Simulation summary

Compound; System; Method; Lowest net spin N_α − N_β on one CO ligand (Hirshfeld partitioning); Highest Hirshfeld spin density on any one CO ligand
gaseous Co(CF3)(CO)4⁻; doublet, anion of: tetracarbonyl(trifluoromethyl)cobalt; ωB97X-D3(BJ); -0.01; 0.40